Calculated properties

TlMnAlF6 [P312, No. 149]
functional: LDA
largest local spin magnetic moment μ_spin: 4.856 μ_B

beta-BFO
functional: r²SCAN
remark: not the ground state
largest local spin magnetic moment μ_spin: 4.076 μ_B
measured: BiFeO3 (R3c): ordered moment 3.8 μB (for Fe, approximate)

PbCo2F6 [P-31m, No. 162]
functional: r²SCAN
largest local spin magnetic moment μ_spin: 2.681 μ_B

LiNbO3-type LiUO3
functional: LDA+U
largest local spin magnetic moment μ_spin: 0.859 μ_B

CaPS3 [R-3, No. 148], neutral Ca interstitial, 40-atom supercell
functional: LDA
largest local spin magnetic moment μ_spin: 0.000 μ_B

GdBiO3 [Cm, No. 8]
functional: r²SCAN
largest local spin magnetic moment μ_spin: 6.749 μ_B

RbScS2O8 [P-3, No. 147], neutral H in an interstitial position, 36-atom supercell
functional: PBEsol
remark: doubtful: two programs disagree under PBEsol
largest local spin magnetic moment μ_spin: 0.369 μ_B

gallium(I) tetrachloroaluminate (GaAlCl4) [P21/c, No. 14], S substitutional on Cl (site 2 of 4), on 1 of 16 sublattice sites
functional: r²SCAN+rVV10
remark: doubtful: the result may have an error that comes from the set-up or the analysis
largest local spin magnetic moment μ_spin: 0.273 μ_B

VTeSe4 [C2/m], sheet, 1 layer
functional: HSEsol
largest local spin magnetic moment μ_spin: 1.734 μ_B

Rb2AgFeF6 [Fm-3m, No. 225]
functional: vdW-DF-cx+U
remark: not the ground state
largest local spin magnetic moment μ_spin: 4.380 μ_B

Sc2V2O7 [C2/m, No. 12], (010) slab, 8.9 Å thick film
functional: PBEsol
largest local spin magnetic moment μ_spin: 0.748 μ_B

strontium orthostannate (Sr2SnO4) [P42/ncm, No. 138], Re substitutional on Sn, on 1 of 4 sublattice sites
functional: r²SCAN
remark: doubtful: two programs disagree under PBEsol
largest local spin magnetic moment μ_spin: 1.678 μ_B